{"compound": "1T-HfS2", "space_group": "P-3m1", "system": "Al on Hf's site, with the pure elements as reservoirs", "method": "HSE06", "remark": "a lower state may be missing; a hybrid suits this metal reservoir poorly; not checked against measurements", "defect formation energy at mid-gap [eV]": 2.91, "q minimizing the formation energy E_f(q) at EF = Eg/2 above the VBM [e]": -1, "formation energy at the VBM for charge state +1 [eV]": 3.48, "formation energy at the VBM for charge state -1 [eV]": 3.83}
{"compound": "gas-phase reaction Al(C2H5)2(CH3) → Al(C2H5)2 + CH3", "method": "a collision-limit estimate on ωB97M-V//PBE0-D3(BJ) with Lindemann falloff", "remark": "not checked against measurements", "log10 of the upper-bound first-order rate constant (s⁻¹) at 300 °C under 100 Pa of N2": -14.7}
{"compound": "α-aluminium oxide", "system": "N_i, charge +1, spin 1, about C1 symmetry, nucleus: N with 1 O at 1.26 Å and 2 Al at 1.90 to 2.15 Å, part of the defect and with the most spin", "method": "DD-PBE0 on HSE06 geometries", "remark": "a lower, rearranged state exists; the ground state is unsure", "¹⁴N Fermi contact hyperfine constant [MHz]": 21.4, "¹⁴N anisotropic hyperfine constant b (A∥ = a + 2b) [MHz]": -18.1, "¹⁴N nuclear quadrupole coupling constant [MHz]": 2.37, "spin-up minus spin-down electron count in the atom's Voronoi cell [electrons]": 1.163}
{"compound": "zinc telluride", "space_group": "F-43m", "system": "Ga substituting for Zn at the (111) coherent twin boundary, rotational twin, charge state +1", "method": "HSE06 on r2SCAN geometries", "remark": "not checked against measurements", "dopant segregation energy at the site closest to the fault plane, taken from the side of the polar fault with the lower dopant energy, negative values meaning segregation is favored [eV]": 0.002}
{"compound": "hydroxylated hexagonal-phase La2O3 (0001) (OH coverage = 10.0 nm⁻²)", "system": "reaction O-H* + O-Hf(NMe2)3* → (O)2Hf(NMe2)2* + HNMe2 (later ligand exchange; following O-H* + Hf(NMe2)4 → O-Hf(NMe2)3* + HNMe2; the grafted Hf is bonded to one O and two OH of the surface), in-plane supercell area 1.20 nm²", "method": "ωB97M-V//r2SCAN+rVV10", "remark": "r2SCAN+rVV10 missed its lab check on barriers", "Ea [eV]": 0.37, "reverse reaction barrier relative to the adsorbed product state [eV]": 0.83, "overall energy barrier including desorption (largest rise from any state to a later one) [eV]": 0.79}
{"compound": "one N atom replacing one O atom in a-InGaZnO4 at a reduced density of 4.75 g/cm³", "system": "averaged over sites", "method": "r²SCAN", "remark": "a learned potential made the glass; not checked against measurements, and a related check on crystals missed", "transition level ε(+/−) measured from the VBM [eV]": 0.70}
{"compound": "amorphous Si3N4 with 4.3 NH2 and 4.3 NH per nm²", "system": "reaction N-H* + Mo(MeCp)(CO)2(NO) → N-Mo(CO)2(NO)* + MeCpH (Mo(MeCp)(CO)2(NO) = dicarbonyl(methylcyclopentadienyl)(nitrosyl)molybdenum) at a full inhibitor layer of acetic acid (bound by AcOH + NH2* → C2H3O2* + NH3; 4.3 per nm²), 1.16 nm² cell, gas at 10 Pa", "method": "transition-state theory on HSE06-D3(BJ)//r2SCAN+rVV10", "remark": "not checked against measurements; its edge-sharing tetrahedra may be unusually reactive; one patch of a glass that a learned potential made; the slab has a lower form; with estimated vibrations", "log10 of the net rate per site in s⁻¹ at 150 °C, ignoring competing reactions": -26.7, "log10 of the net rate per site in s⁻¹ at 250 °C, ignoring competing reactions": -22.0, "log10 of the net rate per site in s⁻¹ at 350 °C, ignoring competing reactions": -18.9}
{"compound": "non-crystalline In–Ga–Zn oxide with [In]:[Ga]:[Zn] = 4:2:3", "system": "In atom (bonded to 6 O; to 5 O without the defect; 3.93 Å from the defect) at an O vacancy holding one H (charge -1; as H on metal; the missing O was bonded to 1 In, 1 Ga and 1 Zn; nearest metals Zn at 1.8 Å, In at 1.8 Å, In at 2.8 Å, In at 2.9 Å and Ga at 3.1 Å)", "method": "HSE06 on r2SCAN geometries", "remark": "such values missed their lab check, which had only other elements; a learned potential made the glass; metals trap two of the electrons, and in HSE06 such forms are almost never as stable as charge +1", "¹¹⁵In NQCC (C_Q) [MHz]": -140}
{"compound": "zinc-blende boron arsenide", "system": "In_B, zero net charge", "method": "r²SCAN", "In-As bond length (4 nearest As atoms) [Å]": 2.42, "stretching force constant between indium and each of its 4 nearest arsenic atoms [eV/Å²]": 12.7}
{"compound": "(110) surface of molybdenum carrying 0.9 F per nm² on the terrace", "system": "etch step *MoF3 + *F → MoF4(g) (the Mo is an adatom, and takes F from the terrace), 1.12 nm² slab cell", "method": "RPBE//r2SCAN+rVV10", "remark": "not checked against measurements; a structure isn't fully relaxed; the open-shell product is less sure", "energy cost of releasing the gaseous product from its lowest adsorbed form found [eV]": 2.74}
{"compound": "Rh self-diffusion along the coincidence interface of Rh(111) with O-terminated α-quartz SiO2(0001)", "system": "13:4 surface unit cells, twist angle 13.9°, in-plane strain in SiO2 of -1.5% and -1.5%", "method": "RPBE", "remark": "the same calculation in r2SCAN missed its lab check; an idealized interface; metastable, as the host can rebuild around the defect", "Rh self-interstitial formation energy [eV]": 1.10}
{"compound": "isolated slab with 6 metal-atom layers built from bulk P42/nmc HfO2 in the (110) orientation", "system": "both surfaces with 1 × (2 Cl in place of one O) per 26 Å² cell each, indexed to a 3.6 Å × 3.6 Å × 5.2 Å cell", "method": "r2SCAN+rVV10", "remark": "not checked against measurements; the film left that phase as it relaxed, and what it became depends on the search", "interlayer spacing between cation layers 1 and 2 (numbered from the surface, averaged over both faces) [Å]": 2.664, "interlayer spacing between cation layers 2 and 3 (numbered from the surface, averaged over both faces) [Å]": 2.635, "interlayer spacing between cation layers 3 and 4 (numbered from the surface, averaged over both faces) [Å]": 2.633}
{"compound": "outward diffusion of N at the Al-terminated Al3Ta(110) surface", "system": "1.4 N atoms/nm², from its most stable site up to 2.15 Å deep to that on the surface", "method": "RPBE + harmonic transition-state theory on rescaled rev-vdW-DF2 geometries and vibrations", "remark": "not checked against measurements; a lower route may have been missed", "log₁₀(k/s⁻¹) at 200 °C": 4.5, "log₁₀(k/s⁻¹) at 300 °C": 5.9, "log₁₀(k/s⁻¹) at 400 °C": 6.9}
{"compound": "gas-phase reaction MoCp(CO)2(NO) → MoCp(CO)(NO) + CO", "method": "a collision-limit estimate on PBE0-D3(BJ)", "remark": "not checked against measurements; a ground state's spin is unsure", "log10 of an upper bound on the high-pressure rate constant in s⁻¹ at 200 °C": -7.0, "log10 of an upper bound on the high-pressure rate constant in s⁻¹ at 300 °C": -2.6, "log10 of an upper bound on the high-pressure rate constant in s⁻¹ at 400 °C": 0.5}
{"compound": "amorphous HfO2 between Ti3AlC(001) electrodes", "system": "O atom (bonded to 1 Al at 1.82 Å, 2 Ti at 1.99 to 2.23 Å and 1 Hf at 2.08 Å; 1.0 Å outside the electrode's outer plane) in a stack", "method": "LAK ΔSCF on r2SCAN geometries", "remark": "atoms' shifts narrowly missed their lab check; one small model of the interface; the stack's own moments are left out; the oxide's binding energies are probably too high", "O 1s core-electron binding energy (CEBE) from the Fermi level, with one-line calibration to experiment [eV]": 530.98}
{"compound": "sinoite (disilicon dinitride oxide)", "system": "O_N–V_N center, charge -2, atom: Si with 1 O at 1.67 Å, 2 N at 1.75 to 1.81 Å and 1 Si at 2.36 Å, 2.7 Å from the defect", "method": "HSE06 ΔSCF on r2SCAN geometries", "remark": "such values missed their lab check; the frozen core may make Si's shifts 10 to 20% too large", "Si 2p core-level shift relative to the perfect crystal [eV]": -2.96}
{"compound": "OH adsorbed on the Al/Ir termination of IrAl(110)", "method": "rev-vdW-DF2", "shortest interfacial O–Al bond, adsorbate O to surface Al [Å]": 2.00, "shortest interfacial O–Ir bond, adsorbate O to surface Ir [Å]": 2.32, "O–H bond length in the adsorbate [Å]": 0.98}
{"compound": "dissociation step EtC5H5(ad) → EtC5H4(ad) + H(ad) on the Ir(211) facet", "system": "EtCpH: 1-ethylcyclopentadiene", "method": "harmonic transition-state theory on RPBE//rev-vdW-DF2", "log10 k_fwd (s⁻¹) at 200 °C": 5.5, "log10 k_fwd (s⁻¹) at 300 °C": 6.9, "log10 k_fwd (s⁻¹) at 400 °C": 7.8, "log10 of the reverse rate coefficient in s⁻¹ per surface site at 300 °C, for unit coverages of the reacting species": 3.9, "log10 of the reactive sticking probability at 300 °C": 0.0}
{"compound": "orthorhombic Hf0.5Zr0.5O2(100) on amorphous SiO2", "system": "Si atom (bonded to 3 O at 1.62 to 1.65 Å and 1 Si at 2.46 Å; 1.3 Å from the defect's centre; 3.6 Å into the amorphous SiO2 from the interface) at an O vacancy (charge 0; 4.6 Å into the amorphous SiO2 from the interface) in a stack", "method": "PBEsol ΔSCF on HSE06 geometries", "remark": "atoms' shifts narrowly missed their lab check; one small model of the interface; the alloy is an ordered stand-in; the frozen core made Si's shifts 12% too large in test molecules", "Si 2p core-level shift relative to the same atom in the defect-free structure [eV]": -0.43, "Si 2p initial-state shift referenced to the same atom without the defect [eV]": 0.05, "final-state component of the Si 2p CLS vs. the same atom in the defect-free cell [eV]": -0.48}
{"compound": "bare Cu(111) substrate", "system": "ordered monolayer of the alkyne C14H26 (R-C≡CH → RCC* + ½ H2, R = dodecyl), coverage 3.64 molecules nm⁻², 1 per surface cell", "method": "optB88-vdW on rev-vdW-DF2 geometries", "remark": "not checked against measurements; noisy by about 0.05 eV", "bare-substrate work function [eV]": 5.08}
{"compound": "Cr3Si-type Nb3Sb", "system": "geometry optimized at the r²SCAN level", "method": "LAK", "average Fermi velocity [×10⁵ m/s]": 3.58}
{"compound": "HCOOH on O-terminated TiN(111), with 1 ML O in the next-layer N sites and 1/3 of the O atoms capped by H", "system": "molecular adsorption, coverage 1.08 nm⁻²", "method": "r2SCAN+rVV10", "remark": "an idealized termination", "distortion energy of the surface on adsorption [eV]": 0.11, "adsorbate deformation energy [eV]": 0.12, "adsorbate-surface interaction energy E_int at the adsorbed geometry [eV]": -1.17, "nonlocal dispersion component of E_ads [eV]": -0.18, "ZPE change on adsorption [eV]": 0.03, "highest harmonic wavenumber of the adsorbate [cm-1]": 3026}
{"compound": "methylated amorphous SiO2 (a model of SiOCH), with 2.8 Si-CH3 and 1.4 OH per nm², carrying the product of Ru(chd)(CO)3 → Ru(chd)(CO)2* + CO", "system": "H2 adsorbed, in-plane cell area 1.45 nm²", "method": "r2SCAN+rVV10", "remark": "one patch of a glass that a learned potential made; the slab may have a lower form", "minimum adsorbate–surface H–H distance [Å]": 2.54, "Q_Bader(adsorbate) [e]": 0.00}
{"compound": "NH2/H-terminated AlN(10-10) (one NH2 per surface Al, one H per surface N)", "system": "reaction N-AlMe2* + H → N-AlMe(CH2)* + H2 (hydrogen abstraction by a radical; following N-H* + AlMe3 → N-AlMe2* + CH4; the grafted Al is bonded to one N and one NH2 of the surface), A_cell = 0.93 nm²", "method": "HSE06-D3(BJ)//r2SCAN+rVV10", "remark": "not checked against measurements; no other adsorption site was searched", "energy of adsorption of the unreacted species (exothermic taken as negative) [eV]": 0.01}
{"compound": "clean GaN(10-10), with one Sc atom in the nearest like top site that isn't bonded to the site", "system": "reaction NH3(g) → NH2* + H* (dissociative adsorption; NH2 goes to the Ga atom and H to the N atom) at two bonded surface atoms (bare Ga and bare N), 1.32 nm² cell", "method": "RPBE//r2SCAN+rVV10", "remark": "r2SCAN+rVV10 missed its lab check on barriers", "apparent activation energy (TS relative to the separated reactants) [eV]": -0.11, "reverse activation energy [eV]": 2.04}
{"compound": "aluminum", "space_group": "Fm-3m", "system": "substrate-free layer, 1.15 nm thick, parallel to the (111) plane, at 300 K, for charge transport in the [1-21] direction in a slab of 5 atomic planes", "method": "r²SCAN", "remark": "not checked against measurements", "ballistic Landauer conductance per unit width at μ − EF = -0.2 eV [G₀/nm]": 21.1, "ballistic Landauer conductance per unit width at μ − EF = -0.1 eV [G₀/nm]": 21.7, "ballistic Landauer conductance per unit width at μ − EF = +0.1 eV [G₀/nm]": 21.6, "ballistic Landauer conductance per unit width at μ − EF = +0.2 eV [G₀/nm]": 21.6}
{"compound": "clean NiAl(110)", "system": "O atom (bonded to H and C, and to Al of the surface) of intact adsorbed HCOOH, adsorbed at an areal density of 1.08/nm²", "method": "RPBE ΔSCF on r2SCAN+rVV10 geometries", "remark": "its lab check passed, but had no case like this", "O 1s core-level binding energy (CLBE, Fermi-level reference, aligned to one measured peak) [eV]": 532.72}
{"compound": "SF6/Rh(111), clean surface", "system": "molecular adsorption, coverage 1.01 nm⁻²", "method": "r2SCAN+rVV10", "remark": "at best metastable, as a reacted form is lower in r2SCAN+rVV10", "distortion energy of the surface on adsorption [eV]": 0.00, "adsorbate deformation energy [eV]": 0.00, "adsorbate-surface interaction energy E_int at the adsorbed geometry [eV]": -0.32, "nonlocal dispersion component of E_ads [eV]": -0.26}
{"compound": "fluorinated TiO2(110) (rutile, rearranged, with terminal F and μ-F) + 3.5 adsorbed HF per nm²", "system": "1.15 nm² slab cell", "method": "RPBE//r2SCAN+rVV10", "remark": "a rebuilt layer, which a real surface needn't reach; sensitive to the slab's thickness", "vacuum-level shift ΔE_vac from the unmodified surface, with the slab-interior potential as reference [eV]": -0.47}
{"compound": "protonolysis reaction SiH2I2(g) + HCl(g) → SiH2ClI(g) + HI(g)", "method": "PBE0-D3(BJ)//ωB97X-D3(BJ)", "enthalpy change from reactants to products at 298 K [kJ mol⁻¹]": -9.2}
{"compound": "wurtzite gallium(III) nitride", "system": "Fe_Ga, charge -1, spin 2, about Cs symmetry, nucleus: Ga with 4 N at 1.91 to 1.96 Å, 3.17 Å from the atom with the most spin, mean of 2 alike", "method": "HSE06", "⁶⁹Ga quadrupole coupling constant [MHz]": -12.5, "ηQ": 0.19, "spin-up minus spin-down electron count in the atom's Voronoi cell [electrons]": 0.008, "PAW-sphere s spin population of the atom [electrons]": 0.002, "atomic p spin population ρp (PAW sphere) [electrons]": 0.003, "atomic d spin population ρd (PAW sphere) [electrons]": 0.003}
{"compound": "Rh(C2H5)F* → RhF* + C2H5* on Al/Rh-terminated RhAl(110)", "method": "r2SCAN+rVV10//rev-vdW-DF2", "remark": "this method puts whole depositions too far uphill", "reaction energy for separately adsorbed reactants and products [eV]": 0.78}